| formula | space group | functional | cell volume per atom [Å³/atom] |
|---|---|---|---|
| Sb2PSe2 | #12 | r²SCAN+D4 | 25.9 |